Computed values

1. Hf2NSe (Pmm2), on the lattice of Hf2NS: PBE mean nearest-neighbor separation 2.397 angstrom, avg. NN distance at the Se site (6 neighbors) 2.612 angstrom
2. Cu2InAlO4 (R-3m), +3% uniaxial strain along [0001]: PBEsol atomic volume 11.8 A^3/atom
3. GeSi2N4 (Pm): GFN1-xTB (tight binding) computed minimum direct band gap 4.173 eV
4. Pb2TiSnO6 (Pmm2), -0.5% biaxial strain in the (001) plane: PBE E_strained − E_unstrained 0.201 meV per atom, mean in-plane stress σ∥ (positive = tensile) -0.515 GPa
5. HfSe4Ta, 2D form, biaxial strain ε∥ = +1.5%: PET-OMat-S (machine-learned potential) (remark: without LO-TO splitting) highest-frequency Γ mode without LO–TO splitting 231 cm⁻¹
6. CsMnO8Sn3 (#7): PBE+U highest spin moment of any atom 3.920 μ_B
7. GeSi7C8 (Pm): PBEsol static k value 10.7
8. C2Li4N3P (#38), +2.4% axial strain along [001] at fixed cross-section: PBEsol mean nearest-neighbor separation 1.615 angstrom, shortest C nearest-neighbour distance 1.218 angstrom, maximum distance from C to its first-shell neighbors 1.247 angstrom
9. ZrSi2O6 (C222), +2.4% biaxial strain in the (001) plane: r2SCAN (remark: doubtful) directionally averaged hole effective mass (harmonic mean) 1.993 m₀
10. O8Pb5Zn3 (#44): PBEsol ΔEf -1.12 eV per atom
11. Li2InScO4 (P-3m1): GW (G₀W₀@PBE) computed band-gap energy 3.85 eV
12. ordered W0.5Mo0.5S2 (#187), at a pressure of 4.5 GPa: optB88-vdW atomic volume 17.1 A^3/atom